formula & space group & system & method & result \\
\hline
Cs2Pd3Se4 & Fmmm & - & HSE06 hybrid DFT & calculated min. direct gap 2.14 eV; calculated band gap including spin-orbit coupling 1.82 eV \\
Ir2 Ni9 Zn1 & P-3m1, trigonal & (20-21) surface & r2SCAN meta-GGA & work function 5.0 eV \\
zirconium diphosphide & P4/nmm, tetragonal & - & r2SCAN meta-GGA & E_form -1.0 eV per atom \\
uranyl molybdate & C2/m, monoclinic & - & r2SCAN+rVV10 & net magnetic moment μ 0.0 μ_B/atom \\
tristrontium magnesium disilicate & C2/c, monoclinic & (001) surface & r2SCAN meta-GGA & E_surf 1.1 J/m2 \\
Ba1 F2 H1 La1 O1 & P21/m, monoclinic & K_Ba center & the study of a defect (r2SCAN+rVV10, against HSE06's band edges) & dopant formation energy ΔEf at EF = E_VBM + Eg/2 1.27 eV \\
ilmenite TiSnO3 & - & - & r2SCAN meta-GGA & D_calc 4.43 g/cm^3; cohesive energy per atom 5.84 eV per atom \\
Ag15 Br17 I1 Li3 & P31m, trigonal & - & r2SCAN+D4 & net magnetic moment μ 0.0 μ_B/atom \\
C1 Cl1 Pa2 & R-3m, rhombohedral & - & r2SCAN+rVV10 & E_form -1.0 eV per atom \\
tungsten silicide & Cccm, orthorhombic & - & r2SCAN meta-GGA & average surface energy of the equilibrium crystal shape 2.28 J/m2; dominant facet family's share of the equilibrium crystal shape (ECS) area 23 %; flatness of the equilibrium crystal habit 1.04; elongation ratio of the Wulff shape 1.05; degree of sphericity of the equilibrium crystal habit 0.96; formation energy ΔEf for a 5 nm crystallite -0.034 eV per atom \\
sodium aluminum dioxide & Pnma, orthorhombic & - & HSE06 hybrid DFT & calculated band-gap energy 5.4 eV \\
Al1 K1 O1 S1 & Cmce, orthorhombic & - & derived from HSE06, and from the study of self-trapping (r2SCAN, with the carrier's self-interaction removed), with any spin-orbit correction & calculated band gap (including any spin-orbit correction) minus the self-trapped hole level depth 3.31 eV \\